DFT results

compound	symmetry	functional	result	experiment
B2 LaMg	Pm-3m	AM05	formation energy -0.10 eV/atom	formation enthalpy -17.991 kJ/mol (298 K)
SnSi7	P-4m2	PET-OMat-S (machine-learned potential)	volume 22.1 Å³/atom	-